Simulation summary

ordered Hg0.4Cd0.4Zn0.2Te (space group No. 119); an optimally tuned hybrid (PBE-based); tuned short-range exact-exchange mixing parameter 31.2 %; ⟨r²⟩ − ⟨r⟩² of the Wannier function used for tuning 3.72 Å²
Fe2MoAl (space group No. 225), (331) surface plane; r2SCAN; work function 4.43 eV